First-principles data

Crystal  Symmetry  Functional  Result
orthorhombic ordered TlSe0.5S0.5  Fmmm, #69  r2SCAN  theoretical density 7.67 g/cc; energy relative to the most stable decomposition products 10 meV/atom; atomisation energy per atom 2.76 eV/atom
hexagonal BaZnGa intermetallic  P-6m2, #187  r2SCAN  theoretical density 5.26 g/cc; energy relative to the most stable decomposition products 46 meV/atom; atomisation energy per atom 2.49 eV/atom; density of states at the Fermi level 0.71 per eV per atom